Simulation summary

Mn6RhPt (P4/mmm) by r2SCAN → rhodium site moment 0.15 μ_B, platinum site moment 0.09 μ_B
CsNa2Hg2F7 (I4/mmm) by HSE06 → calculated bandgap 2.8 eV